{"formula": "LiZnAsO4", "sg": "No. 82", "xc": "DFT-PBEsol", "static relative permittivity": 6.3}
{"formula": "LaAgOSe", "sg": "No. 129", "case": "-2% uniaxial strain along [001]", "xc": "DFT (r2SCAN)", "static relative permittivity": 21.3}
{"formula": "MgCdSi2P4", "sg": "No. 82", "xc": "r²SCAN+D3(BJ)-ATM", "static relative permittivity": 10.9}
{"formula": "CaF2", "sg": "Pnma", "xc": "DFT (r2SCAN)", "static relative permittivity": 10.6, "experiment": "CaF2 (Fm-3m): static permittivity = 6.7"}
{"formula": "InTaO4", "sg": "No. 12", "xc": "DFT-PBEsol", "static relative permittivity": 14.9}
{"formula": "Lu2Sn2O7", "sg": "No. 12", "xc": "DFT (r2SCAN)", "static relative permittivity": 12.9}
{"formula": "RbNaOsO4", "sg": "No. 82", "xc": "DFT-PBEsol", "static relative permittivity": 4.9}
{"formula": "Mg2Zn3S4Se", "sg": "No. 160", "xc": "DFT-PBEsol", "static relative permittivity": 8.4}
{"formula": "Li2LaScTe4", "sg": "P2/m", "xc": "DFT (r2SCAN)", "remark": "doubtful", "static relative permittivity": 31.3}
{"formula": "cubic diamond (C)", "case": "-1.2% uniaxial strain along [111]", "xc": "DFT (r2SCAN)", "static relative permittivity": 5.8, "experiment": "C (diamond, Fd-3m): static permittivity = 5.5 (undoped)"}
{"formula": "BaSr3SbBr5", "sg": "No. 44", "case": "-2.4% biaxial strain in the (010) plane", "xc": "DFT-PBEsol", "remark": "doubtful", "static relative permittivity": 9.0}
{"formula": "HfGe3O8", "sg": "No. 6", "xc": "DFT-PBEsol", "static relative permittivity": 10.0}
{"formula": "Mg2Ge2PN3", "sg": "No. 5", "xc": "DFT-PBEsol", "static relative permittivity": 11.7}
{"formula": "BaScCuSe3", "sg": "Cmcm", "xc": "DFT-PBEsol", "remark": "doubtful", "static relative permittivity": 20.3}
{"formula": "MgLuAlO4", "sg": "Imma", "case": "+1% uniaxial strain along [010]", "xc": "DFT-PBEsol", "static relative permittivity": 12.9}
{"formula": "Mg2Zn2S3Se", "sg": "No. 6", "case": "+1.6% uniaxial strain along [010]", "xc": "DFT-PBEsol", "static relative permittivity": 8.1}
{"formula": "NaH3N3C3O3Cl", "sg": "No. 160", "xc": "r²SCAN+D4", "static relative permittivity": 4.1}
{"formula": "La2Y2O4TeSe", "sg": "No. 38", "xc": "DFT-PBEsol", "static relative permittivity": 26.6}
{"formula": "MgBe2Zn2S5", "sg": "R3m", "xc": "DFT-PBEsol", "static relative permittivity": 8.2}
{"formula": "ZnGa2HfN4", "sg": "No. 121", "xc": "DFT (r2SCAN)", "static relative permittivity": 10.9}
{"formula": "Li2MgBr3Cl", "sg": "Amm2", "xc": "DFT-PBEsol", "static relative permittivity": 9.1}
{"formula": "KAgF2", "sg": "No. 166", "xc": "DFT-PBEsol", "static relative permittivity": 4.1}
{"formula": "KRhO2", "sg": "No. 164", "xc": "r²SCAN+D3(BJ)-ATM", "static relative permittivity": 9.7}
{"formula": "CaN6", "sg": "No. 70", "xc": "DFT (r2SCAN)", "static relative permittivity": 7.1}
{"formula": "MgZn3Te4", "sg": "No. 215", "case": "+1.5% biaxial strain in the (110) plane", "xc": "DFT-PBEsol", "remark": "doubtful", "static relative permittivity": 10.9}
{"formula": "InVO4", "sg": "No. 88", "xc": "DFT (r2SCAN)", "static relative permittivity": 20.0}
{"formula": "CsC2O2", "sg": "No. 12", "case": "+1.2% uniaxial strain along [010]", "xc": "DFT (r2SCAN)", "static relative permittivity": 5.9}
{"formula": "beta-Y2Si2O7", "sg": "C2/m", "case": "-2% biaxial strain in the (001) plane", "xc": "DFT-PBEsol", "static relative permittivity": 9.1}
{"formula": "ZnHfO3", "sg": "R3c", "xc": "DFT (r2SCAN)", "static relative permittivity": 27.9}
{"formula": "SrPdF6", "sg": "No. 225", "case": "+1% biaxial strain in the (001) plane", "xc": "DFT (r2SCAN)", "static relative permittivity": 4.3}
{"formula": "SrPtWO6", "sg": "No. 149", "xc": "DFT (LDA)", "static relative permittivity": 13.5}
{"formula": "LiKO", "sg": "R3m", "xc": "DFT-PBEsol", "static relative permittivity": 7.8}